Calculated properties

Q: What does r²SCAN give for Ba<sub>2</sub>In<sub>2</sub>O<sub>5</sub> (barium indium oxide) [No. 25]?
A: The centre wavenumber of the strongest Raman band is 584 1/cm, the percentage contribution of the strongest mode to the total integrated Raman intensity is 55, the differential Raman cross section per unit volume of the strongest line is 670 ×10⁻⁹ per cm per sr, the Raman efficiency summed over all modes is 1200 ×10⁻⁹ per cm per sr and the average electronic dielectric constant is 4.39.